DFT results

β-silicon nitride, C<sub>N</sub>–P<sub>Si</sub> complex, global-minimum configuration found for each charge state | DD-r2SCAN (remark: not checked against measurements) | relaxation volume of the defect with charge 0 0.0 Å^3 | rate of change of formation energy with (001) in-plane biaxial tensile strain at charge 0 12 meV/% | minimum ∂E<sub>form</sub>/∂ε over orientations, uniaxial tension along [100] with lateral relaxation, charge state 0 -23 meV/% | dE_f/dε for uniaxial stress ∥ [100] (ε > 0 in tension, q = 0, max. over orientations) 50 meV/%
4H-silicon carbide (space group P6<sub>3</sub>mc), V<sub>C</sub>–H<sub>i</sub> complex, global-minimum configuration found for each charge state | r²SCAN (remark: not checked against measurements) | charge-state +3 relaxation volume, Fermi level pinned to the valence band edge 3.6 Å^3 | Ω<sub>rel</sub> for q = +3 with E<sub>F</sub> at the conduction-band minimum 4.7 Å^3 | dΔE_f/dε for (001) in-plane biaxial strain (positive in tension), q = +3, ε<sub>F</sub> = 0 at the VBM -171 meV/% | dE_f/dε for uniaxial stress ∥ [100] (ε > 0 in tension, q = +3, E<sub>F</sub> = E<sub>VBM</sub>, min. over orientations) -78 meV/% | max. dE_f/dε over orientations (uniaxial stress ∥ [100], tensile ε > 0, q = +3, E<sub>F</sub> = E<sub>VBM</sub>) -63 meV/%
CsCl-type nickel monoaluminide, Hf<sub>Ni</sub> center | RPBE (remark: not checked against measurements) | defect relaxation volume 16.8 Å^3 | dE_f/dε for biaxial strain in the (001) plane, tension positive -108 meV/% | dE_f/dε (uniaxial stress ∥ [100], tensile ε > 0) -33 meV/%
diamond cubic silicon (space group Fd-3m), Tc<sub>Si</sub> center, global-minimum configuration found for each charge state | DD-r2SCAN | relaxation volume of the defect with charge 0 1.2 Å^3 | minimum dE_f/dε over defect orientations for biaxial tensile strain in the (001) plane, charge state 0 -17 meV/% | maximum dE_f/dε over defect orientations for biaxial tensile strain in the (001) plane, charge state 0 7 meV/% | minimum ∂E<sub>form</sub>/∂ε over orientations, uniaxial tension along [110] with lateral relaxation, charge state 0 -8 meV/% | dE_f/dε for uniaxial stress ∥ [110] (ε > 0 in tension, q = 0, max. over orientations) 3 meV/%
zinc-blende SiGe (space group F-43m), Ir on Si's site, an ordered alloy, in its lowest form at each charge | HSE (remark: not checked against measurements) | relaxation volume of the defect with charge 0 -0.4 Å^3 | minimum dE_f/dε over defect orientations for biaxial tensile strain in the (001) plane, charge state 0 -36 meV/% | maximum dE_f/dε over defect orientations for biaxial tensile strain in the (001) plane, charge state 0 22 meV/% | minimum ∂E<sub>form</sub>/∂ε over orientations, uniaxial tension along [110] with lateral relaxation, charge state 0 -59 meV/% | dE_f/dε for uniaxial stress ∥ [110] (ε > 0 in tension, q = 0, max. over orientations) 25 meV/%
monoclinic zirconia, Ag<sub>Zr</sub> center, global-minimum configuration found for each charge state | r²SCAN (remark: not checked against measurements) | charge-state -1 relaxation volume, Fermi level pinned to the valence band edge 2.1 Å^3 | Ω<sub>rel</sub> for q = -1 with E<sub>F</sub> at the conduction-band minimum 2.0 Å^3 | dΔE_f/dε for (001) in-plane biaxial strain (positive in tension), q = -1, ε<sub>F</sub> = 0 at the VBM -129 meV/% | dE^f/dε under [100] uniaxial tension, charge state -1, E<sub>F</sub> = E<sub>V</sub> -13 meV/%
zinc-blende GaAs (space group F-43m), interstitial B, in the lowest form on its migration path | r²SCAN (remark: a rival form or path lies close; this method missed its lab check) | charge-state +1 relaxation volume, Fermi level pinned to the valence band edge 19.1 Å^3 | Ω<sub>rel</sub> for q = +1 with E<sub>F</sub> at the conduction-band minimum 36.8 Å^3
monoclinic IGZO (space group P2/m), Al<sub>Zn</sub>–O<sub>i</sub> complex, cation-ordered cell, minimum-energy defect configuration for every charge state | r²SCAN (remark: not checked against measurements) | charge-state +1 relaxation volume, Fermi level pinned to the valence band edge 9.7 Å^3 | Ω<sub>rel</sub> for q = +1 with E<sub>F</sub> at the conduction-band minimum 12.9 Å^3 | dΔE_f/dε for (001) in-plane biaxial strain (positive in tension), q = +1, ε<sub>F</sub> = 0 at the VBM 21 meV/% | dE^f/dε under [100] uniaxial tension, charge state +1, E<sub>F</sub> = E<sub>V</sub> 25 meV/%
rutile GeO2 (space group P42/mnm), interstitial Mn, in the lowest form on its migration path | GGA-PBEsol (remark: not checked against measurements) | charge-state +3 relaxation volume, Fermi level pinned to the valence band edge 19.6 Å^3 | Ω<sub>rel</sub> for q = +3 with E<sub>F</sub> at the conduction-band minimum 44.3 Å^3
ZrSi2 (space group Cmcm), Ge on Si's site, the 4c Si site whose nearest neighbor is Si at 2.60 Å | r²SCAN | point-defect relaxation volume from a 216-site supercell calculation 2.4 Å^3 | shortest defect–Si distance 2.64 Å | Bader net charge of the germanium atom forming the defect -0.63 e
cubic Os-Al compound OsAl (space group Pm-3m), B at a vacancy trap on the Al sublattice, B with 8 Os and 6 Al neighbors | r²SCAN (remark: rough, from a coarse k-mesh) | defect relaxation volume -6.4 Å^3
wurtzite gallium nitride (space group P6<sub>3</sub>mc), Li<sub>Ga</sub>–F<sub>i</sub> complex, global-minimum configuration found for each charge state | r²SCAN (remark: the pair may not be bound; not checked against measurements) | charge-state -3 relaxation volume, Fermi level pinned to the valence band edge 11.5 Å^3 | Ω<sub>rel</sub> for q = -3 with E<sub>F</sub> at the conduction-band minimum -5.6 Å^3 | dΔE_f/dε for (001) in-plane biaxial strain (positive in tension), q = -3, ε<sub>F</sub> = 0 at the VBM -126 meV/% | dE_f/dε for uniaxial stress ∥ [100] (ε > 0 in tension, q = -3, E<sub>F</sub> = E<sub>VBM</sub>, min. over orientations) -50 meV/% | max. dE_f/dε over orientations (uniaxial stress ∥ [100], tensile ε > 0, q = -3, E<sub>F</sub> = E<sub>VBM</sub>) -39 meV/%
cubic boron arsenide (space group F-43m), V<sub>As</sub> center, global-minimum configuration found for each charge state | r²SCAN (remark: the same atoms are lower as another defect; not checked against measurements) | charge-state +1 relaxation volume, Fermi level pinned to the valence band edge -1.2 Å^3 | Ω<sub>rel</sub> for q = +1 with E<sub>F</sub> at the conduction-band minimum -2.3 Å^3 | dΔE_f/dε for (001) in-plane biaxial strain (positive in tension), q = +1, ε<sub>F</sub> = 0 at the VBM 16 meV/% | dE^f/dε under [110] uniaxial tension, charge state +1, E<sub>F</sub> = E<sub>V</sub> 8 meV/%
cubic aluminum (space group Fm-3m), Sn<sub>Al</sub> center | RPBE (remark: the same calculation in PBEsol missed its lab check) | defect relaxation volume 12.6 Å^3 | dE_f/dε for biaxial strain in the (111) plane, tension positive -64 meV/% | dE_f/dε (uniaxial stress ∥ [100], tensile ε > 0) -17 meV/%
β-gallium oxide, N<sub>O</sub>–Ti<sub>Ga</sub> complex, global-minimum configuration found for each charge state | HSE (remark: the pair may not be bound; not checked against measurements) | charge-state +1 relaxation volume, Fermi level pinned to the valence band edge 3.4 Å^3 | Ω<sub>rel</sub> for q = +1 with E<sub>F</sub> at the conduction-band minimum 10.8 Å^3
cubic platinum (space group Fm-3m), V<sub>Pt</sub> center | GGA-PBEsol (remark: this method missed its lab check) | defect relaxation volume -6.6 Å^3 | dE_f/dε for biaxial strain in the (111) plane, tension positive 93 meV/% | dE_f/dε (uniaxial stress ∥ [100], tensile ε > 0) 21 meV/%
A-lanthanum oxide, Si<sub>La</sub>–V<sub>O</sub> complex, global-minimum configuration found for each charge state | HSE (remark: an unsure charge correction; not checked against measurements) | charge-state +3 relaxation volume, Fermi level pinned to the valence band edge 2.2 Å^3 | Ω<sub>rel</sub> for q = +3 with E<sub>F</sub> at the conduction-band minimum 4.7 Å^3
rhombohedral calcium disilicide (space group R-3m), off-center N on the Si site, Si site, Wyckoff 6c, nearest neighbor Si, d<sub>NN</sub> = 2.38 Å | r²SCAN | point-defect relaxation volume from a 192-site supercell calculation -15.4 Å^3 | shortest defect–Si distance 1.82 Å | Δr(N), displacement of the defect atom from the site centre 0.84 Å | Bader net charge of the nitrogen atom forming the defect -2.24 e
Ta (space group Im-3m), interstitial F | r²SCAN | point-defect relaxation volume from a 216-site supercell calculation 10.3 Å^3 | shortest defect–Ta distance 2.07 Å | Bader net charge of the fluorine atom forming the defect -0.88 e
diamond-cubic germanium (space group Fd-3m), F<sub>i</sub>–H<sub>i</sub> complex, global-minimum configuration found for each charge state | HSE | relaxation volume of the defect with charge 0 19.7 Å^3 | rate of change of formation energy with (001) in-plane biaxial tensile strain at charge 0 -116 meV/% | minimum ∂E<sub>form</sub>/∂ε over orientations, uniaxial tension along [110] with lateral relaxation, charge state 0 -71 meV/% | dE_f/dε for uniaxial stress ∥ [110] (ε > 0 in tension, q = 0, max. over orientations) -42 meV/%
wurtzite aluminum nitride, O<sub>N</sub>–Zn<sub>Al</sub> complex, global-minimum configuration found for each charge state | DD-r2SCAN (remark: not checked against measurements) | relaxation volume of the defect with charge 0 2.6 Å^3 | rate of change of formation energy with (001) in-plane biaxial tensile strain at charge 0 -52 meV/% | minimum ∂E<sub>form</sub>/∂ε over orientations, uniaxial tension along [100] with lateral relaxation, charge state 0 -22 meV/% | dE_f/dε for uniaxial stress ∥ [100] (ε > 0 in tension, q = 0, max. over orientations) -12 meV/%
corundum (alumina), He<sub>i</sub> center, in the energetically most favorable arrangement on its migration route | GGA-PBEsol (remark: not checked against measurements) | relaxation volume of the defect with charge 0 3.0 Å^3
tetragonal copper dialuminide (space group I4/mcm), off-center C on the Al site | r²SCAN | point-defect relaxation volume from a 192-site supercell calculation -4.8 Å^3 | shortest defect–Al distance 2.04 Å | Δr(C), displacement of the defect atom from the site centre 1.37 Å
rutile tin dioxide (space group P4<sub>2</sub>/mnm), Y<sub>Sn</sub> center, global-minimum configuration found for each charge state | HSEsol (remark: not checked against measurements) | relaxation volume of the defect with charge 0 10.3 Å^3